- Cd2OSe (Cmc21), (110) surface, 7.2 Å film: r2SCAN (remark: doubtful: the cells may differ in a second way, such as a distortion that only some of them made, so their differences needn't come from the stated change) electron affinity 4.47 eV
- La2Ti2O7 (C2/m), (110) slab, 11.6 Å film: r2SCAN electron affinity 1.80 eV
- MnSe2O5 (C2/c), (001) slab, 5.1 Å film: HSE06 electron affinity 2.22 eV
- Li2TlAsS4 (I-42m), (100) surface, 16.5 Å film: r2SCAN+SOC electron affinity 4.35 eV
- Hf3N4 (R-3m), (11-20) surface, 8.5 Å film: r2SCAN electron affinity 2.27 eV
- rutile (TiO2), (001) slab, 4.4 Å film: LDA electron affinity 4.10 eV; vs observed: TiO2 (rutile, P42/mnm): electron affinity = 4 eV (single crystal, vacuum-reduced n-type, derived using Au work function 4.9 eV, Au Schottky barrier height)
- Mg2SeTe (R-3m), (11-20) slab, 10.0 Å film: PBEsol+D4 electron affinity 4.21 eV
- NbSe2IBr (P-1), 2D sheet, 4 layers: r2SCAN+rVV10 electron affinity 4.17 eV
- SrCuAs (P-6m2), (11-20) surface, 4.2 Å film: vdW-DF2 electron affinity 3.28 eV
- Hf2PtNiSi2 (R3m), (11-20) slab, 4.2 Å film: r2SCAN+rVV10 electron affinity 3.86 eV
- In2S2Se (R-3m), 2D sheet, 1 layer: LDA electron affinity 5.94 eV
- AgInGeO4 (I-4), (100) slab, 5.4 Å film: SOGGA electron affinity 5.68 eV
- FrCdP (P4/nmm), (100) slab, 6.7 Å film: r2SCAN electron affinity 2.53 eV
- Sr2NH (R-3m), (10-10) slab, 5.4 Å film: TASK electron affinity 0.68 eV
- BaCoO3 (Cmcm), (010) slab, 9.6 Å film: r2SCAN+rVV10 electron affinity 3.31 eV
- SnSi3 (Pmmn), (100) slab, 6.0 Å film, hydrogen-capped: HSE06 electron affinity 3.06 eV
- In4P3Sb, (11-20)-oriented film, about 11 Å thick ({110} on the underlying cubic axes), with As for the outermost Sb: HSE06 electron affinity 3.94 eV
- InSbO3 (R-3), sheet, 3 layers: r2SCAN electron affinity 2.20 eV
- K2CdGeO4 (I-4), (100) slab, 5.9 Å film: r2SCAN+D3(BJ)-ATM electron affinity 1.82 eV
- In3GaAlSb5 (Imm2), (100) slab, 9.0 Å film: HISS electron affinity 3.79 eV
- Li2PtBr6 (P-31m), 2D sheet, 1 layer: mBEEF electron affinity 5.18 eV
- HgZnTe2 (I-42d), (110) slab, 11.1 Å film: r2SCAN electron affinity 3.94 eV
- B4 MgS, (11-20) slab, 6.0 Å film: r2SCAN electron affinity 2.56 eV
- HfSnPtSe6 (R3), 2D sheet, 3 layers: SOGGA electron affinity 4.87 eV
- TiP2S6 (R3), 2D sheet, 2 layers: EV93 electron affinity 4.63 eV
- MgYCuP2 (P3m1), (11-20) slab, 4.0 Å film: WC electron affinity 2.71 eV
- SrS3 (P-421m), (100) slab, 16.6 Å film: mBEEF electron affinity 3.83 eV
- BaSnNb2O8 (C2/m), (100) surface, 13.5 Å film: PBEsol electron affinity 4.34 eV
- InMnVF6 (P312), (11-20) surface, 11.0 Å film: r2SCAN+rVV10 electron affinity 4.24 eV
- HgAlSCl (P3m1), (11-20) slab, 9.1 Å film: r2SCAN+D3(BJ)-ATM electron affinity 3.44 eV
- Tl2HgBr4 (C2/m), (001) slab, 22.2 Å film: r2SCAN electron affinity 3.69 eV
- AsP3, 2D sheet: HSE06 (remark: doubtful) electron affinity 3.71 eV